DFT results

HSE06 predicts that Ag on the Hf site in ordered Hf₀.₅Zr₀.₅O₂ in Pc (polar orthorhombic phase, Hf and Zr in alternate (001) planes, charge -2, spin 1/2, about C1 symmetry, nucleus: O with 1 Hf at 2.01 Å, 1 Zr at 2.10 Å and 1 Ag at 2.16 Å, 2.16 Å from the atom with the most spin) has a ¹⁷O A_iso of -55.4 MHz, an electron–nuclear dipolar coupling constant T for ¹⁷O (A∥ = A_iso + 2T) of -20.8 MHz, an electric quadrupole interaction constant eQV_zz/h of O-17 of -3.25 MHz, a η_EFG of 0.79, a spin density integrated over the atom's Voronoi cell of 0.125 electrons and a s-projected spin magnetization within the atom's PAW sphere of 0.007 electrons. rev-vdW-DF2 gives Al(CH₃)₂Cl(ads) on (Al,Sc)-terminated Al₃Sc(111) (Sc precoverage = 10.3 atoms/nm²) (1.16 nm² cell) (remark: this method missed its lab check on clean surfaces; the surface itself rearranges; the program warned about an electronic state; an adsorbed state may be short-lived; it may split as it lands) an E_ads (negative if bound) of -3.01 eV. rev-vdW-DF2//r2SCAN+rVV10 gives the removal of one surface atom as Co(g) on Si–Co–Si-terminated CoSi₂(111) dosed from the pristine state to 0.9 adsorbed O per nm² (1.10 nm² cell) (remark: not checked against measurements; an upper bound) an E_removal (easiest site found, any ligands from the surface) of 5.74 eV. rev-vdW-DF2 predicts that the band of the skeletal bend at CH bonded to two C and Ru (mixed with the Ru-C stretch of CH bonded to two C and Ru; the lower in wavenumber of 2 such; one mode per cell) at the reacting site after the step C5H5* → C5H4* + H* (earlier: Cp is adsorbed alone) on bare ruthenium (0001) substrate (1.0 nm² cell) (remark: such values missed their lab check in r2SCAN+rVV10; the product may have lower forms) has a harmonic wavenumber of 606 cm⁻¹.